## Mg4Se3S in P-43m, #215
r²SCAN+rVV10 results
theoretical direct gap Eg^dir: 3.37 eV

## Ga2SiO5 in Pnnm, #58, (100) face
the study of adsorption in HSE06+D4 (starting from r²SCAN's structures) results
energy change on hydrogen adsorption using the HSE06 hybrid functional with Grimme's D4 dispersion: -0.69 eV

## Zn2RuCl6 in C2/m, #12
G0W0 with spin-orbit coupling results
theoretical VBM–CBM gap: 3.77 eV

## PdPtS2 in P42/m, (120) surface
r²SCAN+rVV10 results
surface energy per unit area: 1.20 J m-2